Calculated properties

Within PET-OMat-S (machine-learned potential), tetragonal ScTiMn₂ (P4/mmm, tetragonal) is found to have a lowest optical phonon at the zone centre (negative if imaginary) of 149.2 cm⁻¹.
Within PET-OMAD-S (machine-learned potential), monoclinic Hf₂TiPd₄Bi₄ (Pm, monoclinic) is found to have a lowest optical phonon at the zone centre (negative if imaginary) of 42.31 cm⁻¹.
monoclinic Ta₂CoAl₄ (Cm, monoclinic) was studied in PET-OMat-S (machine-learned potential), where its lowest optical phonon at the zone centre (negative if imaginary) equals 84.79 cm⁻¹.
trigonal Cu₂FeAlO₄ (P3̄m1, trigonal) was studied in rigid-ion Morse (force field), where its lowest optical phonon at the zone centre (negative if imaginary) equals -76.12 cm⁻¹.
cubic La₆LuSe₈ (Fm3̄m, cubic) was studied in PET-OMat-S (machine-learned potential), where its lowest optical phonon at the zone centre (negative if imaginary) equals 61.98 cm⁻¹.
Within SevenNet-l3i5 (machine-learned potential), hexagonal Ti₂WRuN₄ (P6̄m2, hexagonal) is found to have a lowest optical phonon at the zone centre (negative if imaginary) of -347.5 cm⁻¹.
triclinic C₁₅Bi₂O₁₅W₃ (P1̄, triclinic) was studied in rVV10, where its lowest optical phonon at the zone centre (negative if imaginary) equals 16.21 cm⁻¹.
Ti5Ni2Si2Ge2 (P3m1) was studied in PET-OMat-S (machine-learned potential), where its lowest optical phonon at the zone centre (negative if imaginary) equals -75.93 cm⁻¹.
Within HSE06 hybrid DFT, trigonal Mo₃Pt₂NiSi₃ (P3m1, trigonal) is found to have a lowest optical phonon at the zone centre (negative if imaginary) of 49.95 cm⁻¹.
Within DFT (PBEsol), tetragonal FeIn₃ (P4₂/mnm, tetragonal) is found to have a lowest optical phonon at the zone centre (negative if imaginary) of 45.56 cm⁻¹.
Ti6Co5Cu (Immm) was studied in EAM (force field), where its lowest optical phonon at the zone centre (negative if imaginary) equals 29.58 cm⁻¹.
tetragonal Ti₂CoSi₂ (P4/mbm, tetragonal) was studied in SevenNet-0 (machine-learned potential), where its lowest optical phonon at the zone centre (negative if imaginary) equals 86.66 cm⁻¹.
Within MACE-MPA-0 (machine-learned potential), rhombohedral ordered Hf₀.₄Zr₀.₄Ti₀.₂S₂ (R3m, rhombohedral) is found to have a lowest optical phonon at the zone centre (negative if imaginary) of 32.86 cm⁻¹.
PdSn6 (P4/mmm) was studied in HSE06 hybrid DFT, where its lowest optical phonon at the zone centre (negative if imaginary) equals -28.62 cm⁻¹.
trigonal MgGeZn₄O₆ (P3, trigonal) was studied in SevenNet-l3i5 (machine-learned potential), where its lowest optical phonon at the zone centre (negative if imaginary) equals 90.32 cm⁻¹.
V3Te4 (R-3) was studied in PET-OMat-S (machine-learned potential), where its lowest optical phonon at the zone centre (negative if imaginary) equals 52.98 cm⁻¹.
tetragonal Co₂Cu (I4/mcm, tetragonal) was studied in MACE-MPA-0 (machine-learned potential), where its lowest optical phonon at the zone centre (negative if imaginary) equals -32.66 cm⁻¹.
Within SevenNet-0+D3(BJ) (machine-learned potential), trigonal Sr₂ZnO₃ (P3̄m1, trigonal) is found to have a lowest optical phonon at the zone centre (negative if imaginary) of 41.25 cm⁻¹.
Within HSE06 hybrid DFT, tetragonal LiPtPd₂ (P4/mmm, tetragonal) is found to have a lowest optical phonon at the zone centre (negative if imaginary) of 124.5 cm⁻¹.
Within PET-OMat-S (machine-learned potential), tetragonal Fe₆Sc₂N (P4/mmm, tetragonal) is found to have a lowest optical phonon at the zone centre (negative if imaginary) of 121.5 cm⁻¹.
Within PET-OMat-S (machine-learned potential), cubic Ca₆Mg₂N (Fm3̄m, cubic) is found to have a lowest optical phonon at the zone centre (negative if imaginary) of 42.44 cm⁻¹.
Within DFT (PBEsol), monoclinic Sc₄AlSeS₂ (P2/m, monoclinic) is found to have a lowest optical phonon at the zone centre (negative if imaginary) of 107.5 cm⁻¹.
tetragonal Mn₃FePd₄ (P4/mmm, tetragonal) was studied in PET-OMat-S (machine-learned potential) (remark: not the ground state), where its lowest optical phonon at the zone centre (negative if imaginary) equals 64.51 cm⁻¹.
orthorhombic AuS₂Br (C222₁, orthorhombic) was studied in PET-OMat-S+D3(BJ) (machine-learned potential), where its lowest optical phonon at the zone centre (negative if imaginary) equals 44.01 cm⁻¹.
tetragonal Pt₅NiZn₄ (P4/mmm, tetragonal) was studied in MACE-MPA-0 (machine-learned potential), where its lowest optical phonon at the zone centre (negative if imaginary) equals 48.38 cm⁻¹.
monoclinic FeCo₃Ni (P2₁/m, monoclinic) was studied in MACE-MPA-0 (machine-learned potential), where its lowest optical phonon at the zone centre (negative if imaginary) equals 144.2 cm⁻¹.
Within DFT (PBEsol), TiVMo2N2 (Amm2) is found to have a lowest optical phonon at the zone centre (negative if imaginary) of -73.25 cm⁻¹.
Within DFT (PBEsol), C40 chromium disilicide (P6₂22, hexagonal) (ε_[0001] = +0.5%, uniaxial) is found to have a lowest optical phonon at the zone centre (negative if imaginary) of 205.1 cm⁻¹.
Within DFT (PBEsol), ScTaRuIn (P4mm) is found to have a lowest optical phonon at the zone centre (negative if imaginary) of 89.00 cm⁻¹.
Within vdW-DF2, tetragonal ordered Ba₀.₅Sr₀.₅CuSF (P4mm, tetragonal) is found to have a lowest optical phonon at the zone centre (negative if imaginary) of -45.06 cm⁻¹.
Within PET-OMat-S (machine-learned potential), orthorhombic MoRu₄Co₃ (Cmm2, orthorhombic) is found to have a lowest optical phonon at the zone centre (negative if imaginary) of 115.2 cm⁻¹.
Within MACE-MPA-0 (machine-learned potential), InGa6N5As2 (R3m) is found to have a lowest optical phonon at the zone centre (negative if imaginary) of 13.58 cm⁻¹.